DFT results

compound & symmetry & system & method & remark & result \\
\hline
BiPSe$_3$ & P2$_1$/m, no. 11 & on the lattice of BiAsSe3 & r2SCAN meta-GGA & - & mean electron effective mass 0.16 m_e \\
NaCrHfTe4 & Cm & spins alternating (010) planes & HSE06 hybrid DFT & - & calculated band gap 0.59 eV \\
Hf$_2$Pt$_2$Co$_2$ZnGa & P$\bar{4}$m2, no. 115 & at 6 GPa & r2SCAN meta-GGA & doubtful: it relaxed to a cell whose proportions differ from the given one's by over 8% & volume 14.7 Å³/atom \\
Mo$_3$Au$_5$ & Pmm2, no. 25 & - & HSE06 hybrid DFT & - & volume 16.8 Å³/atom \\
C$_{10}$H$_{10}$F$_6$ClN$_2$P & C2/m, no. 12 & +3% shear strain between [100] and [010] & r2SCAN+D3(BJ) & doubtful & mean electron effective mass 3.50 m_e \\
As$_4$Te$_3$ & R$\bar{3}$m, no. 166 & - & HSE06+D3(BJ) & - & calculated band gap 0.00 eV \\
Ta$_7$Cu$_6$ & R$\bar{3}$m, no. 166 & +1.5% biaxial strain in the (0001) plane, other dimensions held & PET-MAD-S 1.6 (machine-learned potential) & - & energy relative to the unstrained cell 8.669 meV/atom; mean in-plane stress, positive in tension 5.960 GPa \\
Pd4LiAg2 & Immm & - & HSE06 hybrid DFT & - & calculated band gap 0.00 eV \\